* Tl2PtCl6 (Fm-3m), electrons as charge carriers: HSE06 + spin-orbit coupling peak relaxation-time-normalized power factor at 300 K 9.4 ×10¹⁰ W/(m K² s), peak relaxation-time-normalized power factor at 600 K 24 ×10¹⁰ W/(m K² s), peak relaxation-time-normalized power factor at 900 K 35 ×10¹⁰ W/(m K² s)
* SrSeO$_3$ (Pnma, no. 62), valence-band holes: HSE06 + spin-orbit coupling peak relaxation-time-normalized power factor at 300 K 21 ×10¹⁰ W/(m K² s), peak relaxation-time-normalized power factor at 600 K 36 ×10¹⁰ W/(m K² s), peak relaxation-time-normalized power factor at 900 K 43 ×10¹⁰ W/(m K² s)